Simulation summary

formula; case; method; remark; common logarithm of the forward reaction rate coefficient (per second, from the adsorbed state) at 250 °C
methylated amorphous SiO2 (a model of SiOCH), with 2.8 Si-CH3 and 1.4 OH per nm²; reaction Mo(PhEt)2 → Mo(PhEt)* + PhEt (Mo(PhEt)2 = bis(ethylbenzene)molybdenum), 1.45 nm² cell, gas at 10 Pa; transition-state theory on HSE06-D3(BJ)//r²SCAN+rVV10; "r2SCAN+rVV10 missed its lab check on sticking probabilities; a higher saddle may lie on the way; a lower path may exist; an approximate top, which may be no true saddle; one patch of a glass that a learned potential made; the saddle covers only part of the step; the saddle may be that of another motion; the slab may have a lower form; with estimated vibrations"; -8.8
amorphous Si3N4 with surface densities of 4.3 NH2 and 4.3 NH per nm²; "reaction Ru(tmm)(CO)3 → Ru(tmm)(CO)2* + CO (Ru(tmm)(CO)3 = tricarbonyl(trimethylenemethane)ruthenium) at a full inhibitor layer of methanesulfonic acid (bound by MeSO3H + NH2* → CH3SO3* + NH3; 3.4 per nm²), less one molecule per cell,, 1.16 nm² surface unit cell, gas-phase pressure of 10 Pa"; transition-state theory on HSE06-D3(BJ)//r²SCAN+rVV10; "not checked against measurements; an unconfirmed saddle; its edge-sharing tetrahedra may be unusually reactive; one patch of a glass that a learned potential made; the slab has a lower form; with estimated vibrations"; -5.3